Relaxed structures from a DFT study of Sr on Si's site in GeSi3 (P-4m2)

They can include metastable forms and reference structures, such as a clean host or a free molecule. Learned potentials proposed many of the starting structures, and made any amorphous part.

A periodic cell (Ge12Si35Sr, charge -2), relaxed in r2SCAN with forces of up to 0.15 eV/Å left:
48
Lattice="-3.8855 -7.7711 -5.4926 3.8855 -7.7711 5.4926 -7.7711 3.8855 5.4926" pbc="T T T"
Si -1.998 -5.831 -2.731
Si -6.757 -5.88 -2.1
Si -1.977 -11.689 -1.538
Si -5.799 -7.863 -1.383
Si -1.877 -7.779 -1.431
Si -1.864 -3.943 -1.397
Si -5.858 -3.86 -1.309
Ge -3.823 -7.802 -0.021
Ge 0.02 -7.733 0.029
Ge -3.824 -3.886 -0.017
Ge -7.794 -3.858 0.077
Sr -0.692 -12.871 1.336
Si 0.042 -1.841 1.318
Si -3.874 -9.761 1.372
Si 0.01 -9.693 1.416
Si -7.723 -5.874 1.383
Si -3.846 -5.836 1.362
Si 0.023 -5.786 1.407
Si -3.865 -1.967 1.415
Si -7.805 -1.947 1.52
Si -5.8 -9.834 2.74
Si -5.775 -5.891 2.734
Si -1.921 -5.869 2.738
Si -9.697 -5.821 2.693
Si -1.885 -1.967 2.697
Si -1.948 -9.758 2.75
Si 1.934 -5.937 2.771
Si -5.807 -1.985 2.769
Si -5.721 -7.877 4.025
Si -1.942 -3.916 4.049
Si -5.814 -11.752 4.086
Si 1.998 -7.895 4.059
Si -1.929 -7.82 4.091
Si -5.813 -3.935 4.083
Si -5.785 -0.052 4.098
Ge -7.717 -6.822 4.736
Ge 0.056 -7.842 5.447
Ge 0.019 -3.918 5.435
Ge -7.755 -11.542 5.478
Ge -3.863 -7.846 5.524
Ge -3.873 -3.935 5.5
Ge -3.851 -0.099 5.535
Ge -7.723 0.054 5.528
Si -0.062 -5.887 6.804
Si -3.897 -5.886 6.886
Si -3.896 -2.037 6.942
Si -5.836 -5.919 8.221
Si -1.921 -5.893 8.217

A periodic cell (Ge12Si35Sr, charge -2), relaxed in HSE06:
48
Lattice="-3.8855 -7.7711 -5.4926 3.8855 -7.7711 5.4926 -7.7711 3.8855 5.4926" pbc="T T T"
Sr -3.949 -6.746 -4.445
Si -5.926 -5.717 -2.605
Si -1.887 -5.736 -2.642
Si -1.899 -11.58 -1.408
Si -5.847 -7.689 -1.353
Si -1.862 -7.688 -1.374
Si -5.873 -3.814 -1.314
Si -1.89 -3.848 -1.332
Ge -3.835 -11.623 0.024
Ge -3.844 -7.722 0.001
Ge -3.86 -3.842 0.026
Ge 0.029 -7.877 0.071
Ge -7.768 -7.778 0.06
Ge 0.025 -4.019 0.081
Ge -7.782 -3.801 0.108
Si -0.022 -9.858 1.375
Si -3.861 -9.666 1.41
Si -7.745 -5.802 1.427
Si -3.845 -5.783 1.416
Si 0.034 -2.06 1.446
Si -3.831 -1.921 1.441
Si 0.021 -5.949 1.466
Si -7.761 -1.878 1.528
Si 1.9 -9.756 2.717
Si -1.929 -9.688 2.774
Si -5.807 -9.636 2.762
Si -9.686 -5.759 2.773
Si -5.778 -5.773 2.758
Si -1.921 -5.809 2.801
Si 1.951 -5.794 2.798
Si -5.775 -1.894 2.777
Si -1.901 -1.888 2.794
Si 1.897 -7.8 4.032
Si -5.751 -11.6 4.05
Si -1.919 -7.753 4.138
Si -5.838 -7.696 4.097
Si -5.815 -3.847 4.115
Si -1.905 -3.845 4.125
Si -5.815 0.039 4.119
Ge -7.743 2.677 4.63
Ge -7.763 -7.888 5.491
Ge -3.886 -7.773 5.519
Ge 0.043 -7.746 5.542
Ge -3.865 -3.879 5.511
Si -3.898 -5.823 6.903
Si 0.017 -5.796 6.935
Si -3.888 -1.948 6.937
Si -1.939 -5.802 8.22

A periodic cell (Ge12Si35Sr, charge +2), relaxed in HSE06:
48
Lattice="-3.8855 -7.7711 -5.4926 3.8855 -7.7711 5.4926 -7.7711 3.8855 5.4926" pbc="T T T"
Si -6.638 -5.872 -2.086
Si -1.964 -11.638 -1.488
Si -1.912 -7.739 -1.45
Si -1.926 -3.945 -1.477
Si -5.825 -7.888 -1.309
Si -5.791 -3.839 -1.329
Ge -3.849 -11.657 0.024
Ge -3.822 -7.772 -0.013
Ge -7.77 -3.909 0.023
Ge -3.803 -3.892 -0.014
Sr -0.859 -13.041 1.314
Si -3.863 -9.707 1.385
Si 0.028 -9.676 1.419
Si -7.732 -5.874 1.386
Si -3.82 -5.829 1.356
Si 0.013 -5.816 1.4
Si -3.85 -1.979 1.425
Si 0.027 -1.952 1.413
Si -7.783 -1.953 1.462
Si -9.802 -2.001 2.609
Si -5.816 -9.75 2.7
Si -1.935 -9.726 2.734
Si -1.912 -5.864 2.745
Si -9.682 -5.789 2.712
Si -5.751 -5.813 2.675
Si -5.808 -1.98 2.739
Si -1.908 -1.987 2.748
Si 1.944 -5.87 2.756
Si -5.769 -11.67 4.047
Si -5.648 -7.782 3.966
Si -1.9 -7.789 4.105
Si 1.968 -7.787 4.117
Si -5.791 -3.915 4.071
Si -1.899 -3.935 4.089
Si -5.827 -0.031 4.086
Ge -7.648 -7.128 4.961
Ge -7.753 -3.85 5.443
Ge -7.788 -0.016 5.446
Ge -7.671 3.742 5.411
Ge -3.84 -7.825 5.519
Ge 0.038 -7.829 5.525
Ge -3.855 -3.916 5.476
Ge -3.922 -0.09 5.546
Si -3.928 -5.853 6.849
Si -0.134 -5.859 6.918
Si -3.903 -2.023 6.921
Si -5.804 -5.864 8.232
Si -2.049 -5.862 8.241

A periodic cell (Ge12Si35Sr, charge +2, net moment 2 μB), relaxed in DD-RSH-CAM:
48
Lattice="-3.8855 -7.7711 -5.4926 3.8855 -7.7711 5.4926 -7.7711 3.8855 5.4926" pbc="T T T"
Si -6.694 -5.899 -2.088
Si -1.959 -11.653 -1.502
Si -1.941 -7.791 -1.448
Si -1.938 -3.908 -1.442
Si -5.828 -7.904 -1.334
Si -5.852 -3.855 -1.31
Ge -3.85 -11.665 0
Ge -3.843 -7.78 -0.006
Ge -3.84 -3.893 -0.009
Ge -7.813 -3.878 0.054
Si -3.881 -9.724 1.384
Si 0.024 -9.709 1.427
Si -7.739 -5.865 1.386
Si -3.818 -5.833 1.364
Si 0.012 -5.842 1.398
Si -3.87 -1.975 1.418
Si -7.765 -1.935 1.44
Si 0.009 -1.926 1.356
Sr -0.797 -12.993 1.459
Si -5.824 -9.763 2.707
Si -1.953 -9.753 2.723
Si -1.91 -5.877 2.742
Si -9.712 -5.806 2.671
Si -5.756 -5.801 2.666
Si -9.677 -1.971 2.739
Si -1.91 -1.991 2.716
Si 1.942 -5.898 2.751
Si -5.803 -1.955 2.75
Si -5.637 -7.778 3.952
Si -5.799 -11.681 4.059
Si -1.895 -7.814 4.082
Si 1.995 -7.816 4.1
Si -5.783 -3.904 4.057
Si -1.9 -3.927 4.062
Si -5.821 -0.018 4.075
Ge -7.641 -7.162 4.965
Ge -7.753 -3.881 5.426
Ge -7.691 -11.654 5.467
Ge -3.827 -7.796 5.508
Ge 0.051 -7.842 5.486
Ge -3.848 -3.913 5.473
Ge -3.912 -0.085 5.542
Ge -7.768 -0.019 5.468
Si -0.104 -5.883 6.864
Si -3.906 -5.842 6.865
Si -3.905 -2.018 6.927
Si -5.804 -5.853 8.219
Si -1.998 -5.852 8.226

A periodic cell (Ge12Si35Sr, charge +2), relaxed in DD-RSH-CAM with forces of up to 0.14 eV/Å left:
48
Lattice="-3.8855 -7.7711 -5.4926 3.8855 -7.7711 5.4926 -7.7711 3.8855 5.4926" pbc="T T T"
Si -6.676 -5.898 -2.077
Si -1.957 -11.659 -1.476
Si -1.948 -3.935 -1.491
Si -1.903 -7.756 -1.445
Si -5.825 -7.906 -1.329
Si -5.83 -3.849 -1.32
Ge -3.844 -11.666 0.015
Ge -3.828 -7.771 -0.021
Ge -7.784 -3.892 0.042
Ge -3.821 -3.904 -0.025
Sr -0.842 -12.954 1.404
Si -3.866 -9.713 1.372
Si 0.029 -9.669 1.433
Si -7.735 -5.869 1.389
Si -3.817 -5.833 1.357
Si 0.017 -5.817 1.402
Si -3.848 -1.986 1.414
Si 0.034 -1.949 1.422
Si -7.77 -1.938 1.462
Si -9.77 -2.012 2.617
Si -5.814 -9.75 2.691
Si -1.943 -9.743 2.731
Si -1.909 -5.874 2.744
Si -9.674 -5.808 2.724
Si -5.75 -5.817 2.67
Si -5.801 -1.983 2.731
Si -1.908 -2.002 2.735
Si -5.774 -11.659 4.049
Si -5.648 -7.786 3.956
Si -1.898 -7.806 4.096
Si 1.972 -7.772 4.124
Si -5.79 -3.917 4.06
Si -1.895 -3.944 4.079
Si -5.834 -0.037 4.08
Ge -7.644 -7.128 4.966
Ge -7.746 -3.853 5.444
Ge -7.806 -0.018 5.43
Ge -7.667 3.779 5.446
Ge -3.84 -7.812 5.514
Ge 0.035 -7.83 5.52
Ge -3.853 -3.914 5.465
Ge -3.925 -0.084 5.536
Si -0.127 -5.861 6.909
Si -3.922 -5.843 6.851
Si -3.9 -2.022 6.912
Si -2.038 -5.858 8.246
Si -5.796 -5.85 8.233
Si -5.821 -1.985 8.241

A periodic cell (Ge12Si35Sr, charge +1, net moment 1 μB), relaxed in DD-RSH-CAM:
48
Lattice="-3.8855 -7.7711 -5.4926 3.8855 -7.7711 5.4926 -7.7711 3.8855 5.4926" pbc="T T T"
Si -2.045 -5.857 -2.836
Si -6.7 -5.909 -2.074
Si -1.967 -11.661 -1.506
Si -1.899 -7.744 -1.455
Si -1.911 -3.947 -1.457
Si -5.8 -7.908 -1.352
Si -5.855 -3.862 -1.303
Ge -3.852 -11.669 0.004
Ge -3.816 -7.781 -0.017
Ge -3.822 -3.891 -0.023
Ge -7.803 -3.848 0.077
Sr -0.841 -12.978 1.417
Si -3.868 -9.722 1.383
Si 0.028 -9.694 1.403
Si -7.731 -5.857 1.384
Si -3.82 -5.83 1.356
Si 0.018 -5.813 1.396
Si -3.863 -1.983 1.421
Si 0.041 -1.908 1.377
Si -7.806 -1.923 1.494
Si -5.815 -9.773 2.706
Si -1.937 -9.763 2.728
Si -1.91 -5.885 2.741
Si -9.684 -5.794 2.71
Si -5.752 -5.82 2.678
Si -5.812 -1.968 2.746
Si -1.894 -2.001 2.715
Si 1.941 -5.897 2.754
Si -5.639 -7.797 3.956
Si -5.786 -11.684 4.068
Si -1.902 -7.821 4.088
Si 1.984 -7.83 4.085
Si -5.791 -3.913 4.066
Si -1.903 -3.941 4.062
Si -5.818 -0.033 4.082
Ge -7.652 -7.159 4.942
Ge -7.702 -11.662 5.452
Ge -3.834 -7.806 5.526
Ge 0.049 -7.844 5.492
Ge -7.75 -3.856 5.458
Ge -3.85 -3.902 5.475
Ge -3.89 -0.073 5.524
Ge -7.771 0.014 5.477
Si -0.109 -5.885 6.878
Si -3.909 -5.837 6.863
Si -3.903 -2.008 6.925
Si -5.808 -5.883 8.218
Si -2.002 -5.86 8.237

A periodic cell (Ge12Si35Sr), relaxed in DD-RSH-CAM:
48
Lattice="-3.8855 -7.7711 -5.4926 3.8855 -7.7711 5.4926 -7.7711 3.8855 5.4926" pbc="T T T"
Si -2.043 -5.834 -2.779
Si -6.759 -5.911 -2.049
Si -1.975 -11.686 -1.523
Si -1.885 -7.757 -1.453
Si -5.788 -7.901 -1.375
Si -1.878 -3.952 -1.422
Si -5.886 -3.864 -1.285
Ge -3.851 -11.681 -0.009
Ge -3.811 -7.793 -0.021
Ge -3.826 -3.889 -0.025
Ge -7.833 -3.817 0.091
Si 0.042 -1.857 1.328
Si -3.87 -9.737 1.378
Si 0.03 -9.7 1.38
Si -7.735 -5.842 1.376
Si -3.825 -5.836 1.352
Si 0.022 -5.812 1.4
Si -3.873 -1.98 1.414
Sr -0.829 -12.932 1.485
Si -7.819 -1.909 1.512
Si -5.811 -9.798 2.714
Si -1.937 -9.776 2.722
Si -1.914 -5.888 2.74
Si 1.943 -5.932 2.75
Si -9.698 -5.8 2.695
Si -5.759 -5.832 2.681
Si -1.884 -1.995 2.692
Si -5.816 -1.972 2.753
Si -5.648 -7.815 3.96
Si -1.902 -3.932 4.05
Si -5.823 -11.71 4.085
Si 2.005 -7.881 4.056
Si -1.898 -7.835 4.08
Si -5.785 -3.919 4.069
Si -5.811 -0.046 4.085
Ge -7.671 -7.174 4.922
Ge -7.743 -11.521 5.475
Ge 0.069 -7.85 5.464
Ge -3.83 -7.802 5.524
Ge -7.742 -3.853 5.463
Ge -3.845 -3.897 5.477
Ge -3.872 -0.06 5.511
Ge -7.746 0.035 5.515
Si -0.086 -5.9 6.854
Si -3.892 -5.838 6.864
Si -3.896 -1.999 6.925
Si -5.808 -5.909 8.203
Si -1.966 -5.876 8.236

A periodic cell (Ge12Si35Sr, charge -1, net moment 1 μB), relaxed in DD-RSH-CAM:
48
Lattice="-3.8855 -7.7711 -5.4926 3.8855 -7.7711 5.4926 -7.7711 3.8855 5.4926" pbc="T T T"
Si -2.022 -5.843 -2.753
Si -6.77 -5.881 -2.06
Si -1.979 -11.683 -1.533
Si -5.801 -7.875 -1.383
Si -1.883 -7.778 -1.443
Si -1.864 -3.952 -1.415
Si -5.871 -3.85 -1.298
Ge -3.823 -7.794 -0.026
Ge -3.82 -3.882 -0.026
Ge -7.812 -3.843 0.089
Si 0.039 -1.844 1.318
Sr -0.768 -12.913 1.438
Si -3.875 -9.741 1.376
Si 0.021 -9.686 1.399
Si -7.728 -5.869 1.38
Si -3.83 -5.83 1.351
Si 0.025 -5.793 1.409
Si -3.873 -1.973 1.419
Si -7.813 -1.93 1.521
Si -5.809 -9.813 2.728
Si -1.945 -9.763 2.733
Si -5.758 -5.86 2.695
Si -1.918 -5.869 2.741
Si -9.702 -5.815 2.685
Si -1.884 -1.974 2.692
Si 1.938 -5.939 2.766
Si -5.814 -1.989 2.763
Si -5.678 -7.836 3.983
Si -1.918 -3.914 4.049
Si -5.812 -11.73 4.08
Si 1.998 -7.896 4.057
Si -1.913 -7.821 4.077
Si -5.804 -3.938 4.078
Si -5.792 -0.052 4.083
Ge -7.695 -7.025 4.855
Ge -7.745 -11.531 5.47
Ge -3.845 -7.829 5.524
Ge 0.059 -7.848 5.457
Ge -3.859 -3.915 5.486
Ge 0.028 -3.91 5.465
Ge -7.75 -3.845 5.496
Ge -3.864 -0.09 5.525
Ge -7.727 0.045 5.519
Si -0.067 -5.891 6.832
Si -3.89 -5.863 6.869
Si -3.9 -2.021 6.937
Si -5.816 -5.92 8.206
Si -1.944 -5.885 8.223

A periodic cell (Ge12Si35Sr, charge -2), relaxed in DD-RSH-CAM:
48
Lattice="-3.8855 -7.7711 -5.4926 3.8855 -7.7711 5.4926 -7.7711 3.8855 5.4926" pbc="T T T"
Sr -3.953 -6.768 -4.441
Si -1.904 -5.728 -2.651
Si -5.918 -5.71 -2.61
Si -1.893 -11.579 -1.41
Si -5.843 -7.685 -1.362
Si -1.863 -7.681 -1.385
Si -5.874 -3.809 -1.317
Si -1.891 -3.845 -1.336
Ge -3.832 -11.621 0.023
Ge -3.842 -7.721 -0.001
Ge -3.86 -3.842 0.027
Ge 0.025 -7.881 0.071
Ge -7.767 -7.779 0.055
Ge 0.026 -4.022 0.081
Ge -7.785 -3.801 0.112
Si -0.022 -9.864 1.381
Si -3.862 -9.665 1.415
Si -7.743 -5.806 1.432
Si -3.844 -5.783 1.421
Si -3.83 -1.922 1.448
Si 0.021 -5.953 1.473
Si 0.036 -2.06 1.451
Si -7.767 -1.877 1.536
Si 1.902 -9.756 2.716
Si -1.93 -9.686 2.773
Si -5.809 -9.633 2.763
Si -9.684 -5.756 2.774
Si -5.777 -5.773 2.76
Si -1.922 -5.807 2.803
Si 1.952 -5.792 2.801
Si -5.778 -1.894 2.775
Si -1.898 -1.886 2.794
Si -5.756 -11.595 4.049
Si 1.9 -7.799 4.029
Si -1.918 -7.752 4.135
Si -5.84 -7.695 4.095
Si -5.817 -3.846 4.109
Si -1.904 -3.843 4.12
Si -5.816 0.04 4.111
Ge -7.742 2.666 4.626
Ge -7.761 -7.902 5.501
Ge -3.886 -7.774 5.519
Ge 0.046 -7.747 5.544
Ge -3.866 -3.879 5.51
Si -3.897 -5.823 6.907
Si 0.02 -5.794 6.938
Si -3.889 -1.948 6.941
Si -1.938 -5.799 8.22

A periodic cell (Ge12Si35Sr, charge +2), relaxed in DD-RSH-CAM:
48
Lattice="-3.8855 -7.7711 -5.4926 3.8855 -7.7711 5.4926 -7.7711 3.8855 5.4926" pbc="T T T"
Si -2.049 -5.887 -2.898
Si -6.647 -5.873 -2.078
Si -1.964 -11.641 -1.49
Si -1.912 -7.736 -1.461
Si -1.928 -3.949 -1.486
Si -5.822 -7.89 -1.317
Si -5.791 -3.839 -1.335
Ge -3.85 -11.657 0.023
Ge -3.82 -7.77 -0.015
Ge -7.767 -3.908 0.026
Ge -3.802 -3.891 -0.014
Sr -0.874 -13.028 1.317
Si -3.863 -9.706 1.388
Si 0.029 -9.678 1.426
Si -7.73 -5.876 1.391
Si -3.819 -5.829 1.362
Si 0.011 -5.815 1.406
Si -3.851 -1.979 1.433
Si 0.031 -1.95 1.418
Si -7.788 -1.954 1.471
Si -5.816 -9.753 2.697
Si -1.935 -9.728 2.733
Si -1.912 -5.866 2.747
Si -9.678 -5.791 2.714
Si -5.75 -5.815 2.676
Si -5.81 -1.98 2.74
Si -1.905 -1.988 2.746
Si 1.942 -5.873 2.759
Si -5.765 -11.669 4.044
Si -5.641 -7.787 3.96
Si -1.897 -7.791 4.101
Si 1.975 -7.787 4.118
Si -5.794 -3.916 4.067
Si -1.899 -3.936 4.083
Si -5.825 -0.031 4.081
Ge -7.643 -7.122 4.956
Ge -7.756 -3.85 5.444
Ge -7.789 -0.014 5.444
Ge -7.664 3.755 5.421
Ge -3.837 -7.827 5.522
Ge 0.042 -7.831 5.525
Ge -3.855 -3.916 5.475
Ge -3.919 -0.092 5.545
Si -3.928 -5.852 6.854
Si -0.134 -5.86 6.921
Si -3.907 -2.025 6.928
Si -5.803 -5.864 8.233
Si -2.048 -5.862 8.241

A periodic cell (Ge12Si35Sr, charge -1, atomic moments summing to 0.5 μB), relaxed in r2SCAN with forces of up to 0.13 eV/Å left:
48
Lattice="-3.8855 -7.7711 -5.4926 3.8855 -7.7711 5.4926 -7.7711 3.8855 5.4926" pbc="T T T"
Sr -4.623 -6.501 -4.065
Si -2.006 -5.758 -2.752
Si -6.764 -5.769 -2.085
Si -1.856 -11.574 -1.45
Si -1.862 -7.676 -1.429
Si -1.906 -3.873 -1.409
Si -5.812 -3.783 -1.365
Si -5.866 -7.785 -1.315
Ge -3.812 -11.6 -0.06
Ge -3.824 -7.744 -0.026
Ge -3.837 -3.843 0.003
Ge -7.733 -3.762 0.075
Si -0.003 -9.813 1.309
Si -3.863 -9.685 1.379
Si 0.01 -5.872 1.402
Si -7.734 -5.78 1.38
Si -3.858 -5.798 1.38
Si 0.041 -1.977 1.405
Si -3.884 -1.915 1.413
Si -7.809 -1.849 1.506
Si -1.907 -9.683 2.705
Si -5.81 -9.633 2.721
Si -5.787 -5.776 2.724
Si -1.926 -5.794 2.748
Si -9.672 -5.744 2.732
Si -1.928 -1.903 2.737
Si 1.927 -5.789 2.766
Si -5.822 -1.889 2.765
Si -5.668 -11.594 3.993
Si 1.89 -7.804 3.978
Si -1.941 -7.751 4.063
Si -5.827 -7.706 4.071
Si -1.91 -3.853 4.087
Si -5.818 -3.843 4.076
Si -5.803 0.047 4.082
Ge -7.69 3.16 4.878
Ge -7.735 -7.907 5.485
Ge -3.88 -7.776 5.488
Ge 0.019 -7.782 5.466
Ge -7.741 -3.925 5.514
Ge -3.875 -3.871 5.482
Ge -7.75 -0.038 5.501
Ge -3.918 -0.025 5.574
Si -0.053 -5.8 6.8
Si -3.9 -5.825 6.858
Si -3.906 -1.988 6.936
Si -5.866 -5.873 8.16
Si -1.928 -5.793 8.184
